Simulation summary

At the dielectric-dependent r²SCAN hybrid on r²SCAN geometries level, the edge-type threading dislocation in aluminum nitride (AlN) (P6_3mc) (Burgers vector 1/3⟨11-20⟩, line along [0001], glide plane (1-100), core structure: 5/7 ring, dipole array with cores 18 Å apart) (remark: the same calculation in HSE06 missed its lab check) shows a highest filled level above the bulk valence band (with a bulk gap of 6.64 eV) of 2.98 eV and a lowest empty level above the bulk valence band (with a bulk gap of 6.64 eV) of 6.35 eV.

At the scalar-relativistic r²SCAN level, the Nb + Ru system (two neutral atoms in free space) (lowest electronic state found, unrestricted calculation) shows an expectation value of S² (0.7 Å apart) of 3.76, an expectation value of S² (0.8 Å apart) of 0.77, an expectation value of S² (0.9 Å apart) of 0.77, an expectation value of S² (1 Å apart) of 0.77, an expectation value of S² (1.1 Å apart) of 0.80 and an expectation value of S² (1.2 Å apart) of 0.94.

According to HSE06, near-interfacial V_In defect with one H atom added, a-HfO2 on a-In2O3 (within non-crystalline In2O3, 3.0 Å from interface no. 1) (remark: one site in one model; this method missed its lab check) has an isotropic O-17 hyperfine coupling of the atom with the most spin (charge state +1) of -50.5 MHz.

At the harmonic transition-state theory on r²SCAN+rVV10//rev-vdW-DF2 level, the formation of MoI* and N* from MoNI* on the Mo/N-terminated β-Mo2N(001) slab (remark: the same calculation in rev-vdW-DF2 missed its lab check on barriers; the barrier may be far too high, as the path may not begin at the reactant's lowest pose) shows a log10 of the forward rate constant in s⁻¹ (200 °C) of -1.1, a log10 of the forward rate constant in s⁻¹ (300 °C) of 1.4, a log10 of the forward rate constant in s⁻¹ (400 °C) of 3.1 and a log10 of the backward rate constant in s⁻¹ (300 °C, per site at unit coverages) of 6.4.

According to transition-state theory on optB88-vdW//r²SCAN+rVV10, HfCl4 adsorbed on a full inhibitor layer of butanethiol (bound by BuSH → C4H9S* + H*; 0.7 per nm²) on dried amorphous SiO2, with strained, exposed Si and 1.4 free OH per nm² (1.45 nm² cell) (remark: not checked against measurements; one patch of a glass that a learned potential made; the slab has a lower form; with estimated vibrations) has a Arrhenius activation energy of molecular desorption (250 °C) of 1.06 eV, a log10 of the rate constant of molecular desorption in s⁻¹ (150 °C) of 5.0, a log10 of the rate constant of molecular desorption in s⁻¹ (250 °C) of 7.5 and a log10 of the rate constant of molecular desorption in s⁻¹ (350 °C) of 9.1.

At the ωB97X-D3(BJ) level, the reactant complex of the gas-phase abstraction AlF3 + SiCl3 → AlF2 + SiCl3F (doublet) shows a Al-F distance (bond that the reaction breaks) of 1.68 Å, a Al-F Mayer bond order (bond that the reaction breaks) of 0.96, a Si-F distance (bond that the reaction forms) of 2.62 Å and a Si-F Mayer bond order (bond that the reaction forms) of 0.10.

According to ωB97M-V/SMD//B3LYP-D4, the first transition state in the aqueous cleavage of the Si-N bond of Si(OSi(OH)3)(OH)2-NHSiH3 (a cluster model of nitride with silica on it) by HF with H3O⁺ (3 further explicit waters, etchant at 1 mol/L, its parts already together, associative path; at this point: Si-F forms) has a Si-N Wiberg bond order (bond to the leaving group) of 0.51, an intrinsic atomic orbital charge on the central Si of 1.91 e, an intrinsic atomic orbital charge on the leaving N of -0.94 e and a Si-F Wiberg bond order (forming bond) of 0.17.

At the r2SCAN level, C trapped at a vacancy in Ta (Im-3m) (C next to 6 Ta) shows a shortest C-Ta distance of 2.08 Å, a distance of C from the nearest ideal Ta site (an occupied one) of 1.56 Å and a distance of C from the nearest vacated Ta site of 4.0 Å.

According to RPBE//r²SCAN+rVV10, WF6 adsorbed on clean cobalt (0001) surface (0.84 nm² surface unit cell) (remark: not checked against measurements) has a molecular adsorption energy (negative if bound) of 1.49 eV.

According to LAK on r²SCAN geometries, a Ga atom (bonded to 4 O; 3.19 Å from the defect) at interstitial H (charge -1; as H on metal; nearest metals Zn at 1.7 Å, Zn at 1.8 Å, In at 2.4 Å, In at 3.2 Å and Ga at 3.2 Å) in amorphous In-Ga-Zn-O (In:Ga:Zn = 4:2:3) (remark: such values missed their lab check; a learned potential made the glass; usually not the lowest form at this charge; includes a lasting rearrangement of the glass) has a quadrupole coupling C_Q of ⁷¹Ga of -12.3 MHz.

According to ωB97X-D3(BJ), gaseous HSCH2CH2SH (name: 1,2-ethanedithiol) has a C-S bond length of 1.809 Å, a S-H bond length of 1.338 Å, a C-H bond length of 1.093 Å and a C-C distance of 1.523 Å.

According to harmonic transition-state theory on rev-vdW-DF2, Rh(CH2CHCH2)3(ads) → Rh(CH2CHCH2)2(ads) + CH2CHCH2(ads) on H-covered Rh(111), initial H coverage 12.7 atoms nm⁻² (1.57 nm² surface supercell) (remark: this method missed its lab check on clean surfaces' barriers; any barrier to entering the layer is left out; DFT didn't follow the whole path; may be too fast, as any rise to the separated fragments isn't counted) has a log10 of the reaction probability per collision from the gas (300 °C, if the layer doesn't block it) of 0.0.

At the r2SCAN level, W substituting for Si at the (110) twin boundary in MnP-type NiSi (substituting on the most open Si site, one solute atom per 0.68 nm²) (remark: not checked against measurements) shows a segregation energy from a substitutional site in bulk NiSi (negative if bound) of -0.30 eV.

At the LC-ωPBE-D3(BJ)/SMD//B3LYP-D4 level, the aqueous oxidation of the Si-Si bond of SiH(SiH3)2-SiH3 (a cluster model of silicon) by H2O2 with NH3 (3 further explicit waters, etchant at 1 mol/L, its parts already together, multistep oxidation) (remark: this method missed its lab check; the change with temperature is unreliable) shows a log10 of the Eyring rate per bond in s⁻¹ (80 °C, 1 mol/L of preassociated etchant) of -5.6.

According to a collision-limit estimate on r²SCAN-D4//PBE0-D3(BJ), the gas-phase reaction Zr(NMe2)4 → Zr(NMe2)3 + NMe2 (remark: not checked against measurements) has a log10 of an upper bound on the high-pressure rate constant in s⁻¹ (200 °C) of -18.0, a log10 of an upper bound on the high-pressure rate constant in s⁻¹ (300 °C) of -11.5 and a log10 of an upper bound on the high-pressure rate constant in s⁻¹ (400 °C) of -6.9.

According to PBE0-D3(BJ)/SMD//B3LYP-D4, the aqueous cleavage of the Ge-Ge bond of GeH2(GeH3)-GeH3 (a cluster model of germanium) by F⁻ with NH4⁺ (alternative to the most favorable pathway found, direct with no intermediate adduct, 3 additional explicit H₂O, 1 M preformed etchant complex) (remark: this method missed its lab check; rough, as a constrained structure stands in for a saddle; ωB97M-V's barriers for Ge and SiGe are far above those from measured etch rates) has a Gibbs energy barrier at 25 °C (largest rise from the reactants or any minimum reached first) of 170.9 kJ/mol.

At the B2GP-PLYP-D3(BJ)//ωB97X-D3(BJ) level, the gas-phase dissociative ionization e⁻ + SiH(NEt2)2 → SiH(NEt2) + NEt2⁺ (rearranged) + 2 e⁻ (remark: not checked against measurements) shows a thermochemical threshold energy at 0 K of 7.27 eV.

At the r2SCAN level, monoclinic (P21/c) HfO2 with Al on 12.5% of the cation sites, Ti on 6.25% of the cation sites and compensating vacancies on 3.12% of the O sites (stress-free, one quasi-random Hf26Al4Ti2O62 cell) shows a mean static permittivity (at fixed strain) of 18.0, a lowest principal static permittivity (at fixed strain) of 15.5, a middle principal static permittivity (at fixed strain) of 18.3 and a highest principal static permittivity (at fixed strain) of 20.1.

According to r²SCAN ΔSCF on HSE06 geometries, an N atom (bonded to 3 Si at 1.72 to 1.80 Å; 3.5 Å from the defect's centre; 0.4 Å into the amorphous SiO2 from the interface) at a Si dangling bond (backed by three Si) (charge 0; spin moment 1 μB; 1.4 Å into the Si from the interface) in a stack of SiO2/Si(001) structure after nitridation (remark: atoms' shifts narrowly missed their lab check; one small model of the interface; the mean of any spin-split line) has a core-level N 1s binding energy (from the valence band maximum of Si, calibrated to one measured line) of 397.64 eV.

At the r2SCAN level, a C–H defect pair (C_{Si}–H_{i}) in 4H-silicon carbide (4H polytype, charge 0, Cs symmetry, atom: the defect's C, with 3 C and 1 H as neighbours) shows an on-site force constant (stiffest axis, with all other atoms held) of 26.4 eV/Å², an on-site force constant (middle axis, with all other atoms held) of 26.0 eV/Å² and an on-site force constant (softest axis, with all other atoms held) of 11.4 eV/Å².

According to harmonic transition-state theory on rev-vdW-DF2, the reaction of adsorbed cyclo[C(CCH)CHCH(O)CHCHCH] with adsorbed O to adsorbed cyclo[C(CC)CHCH(O)CHCHCH] and OH on Mo(111) (remark: this method missed its lab check on barriers) has a log10 of the forward rate constant in s⁻¹ (200 °C, per site at unit coverages) of 2.7, a log10 of the forward rate constant in s⁻¹ (300 °C, per site at unit coverages) of 4.5, a log10 of the forward rate constant in s⁻¹ (400 °C, per site at unit coverages) of 5.8 and a log10 of the backward rate constant in s⁻¹ (300 °C, per site at unit coverages) of 4.7.

According to harmonic transition-state theory on optB88-vdW//rev-vdW-DF2, the reaction Al(iPr-amd)Cl* → Al(iPr-amd)* + Cl* on Al/Ni-terminated NiAl(110) (iPr-amd: N,N'-diisopropylacetamidinate) (remark: the same calculation in rev-vdW-DF2 missed its lab check on barriers) has a log10 of the forward rate constant in s⁻¹ (200 °C) of 8.5, a log10 of the forward rate constant in s⁻¹ (300 °C) of 9.3, a log10 of the forward rate constant in s⁻¹ (400 °C) of 9.8 and a log10 of the backward rate constant in s⁻¹ (300 °C, per site at unit coverages) of 12.9.

At the ωB97M-V//ωB97X-D3(BJ) level, gaseous As(NH2) (name: amidoarsenic) (remark: the singlet is spin-contaminated, so the true gap may differ much; a ground state's spin is unsure) shows an electronic energy of the singlet relative to the triplet of 0.07 eV.

According to rev-vdW-DF2, SiCl3CH3 adsorbed on the Si-terminated NiSi2(111) surface has a zero-point energy change on adsorption of 0.01 eV, a net Bader charge on the adsorbate of -0.04 e, a work function change on adsorption (one adsorbate per 1.15 nm²) of 0.03 eV and a highest harmonic wavenumber of the adsorbate of 3036 cm-1.